DFT results

At the r2SCAN level, a Vac_Si⁰ center in hexagonal Ti3SiC2 in P6_3/mmc (Δμ_Si = 0 relative to the pure element) (remark: not checked against measurements) shows a formation energy of 2.00 eV.